{"formula": "Ru3Co2Al5", "sg": "C2/m, monoclinic", "xc": "DFT-PBE", "mean distance between the ruthenium site and the 8 closest atoms [Å]": 2.559}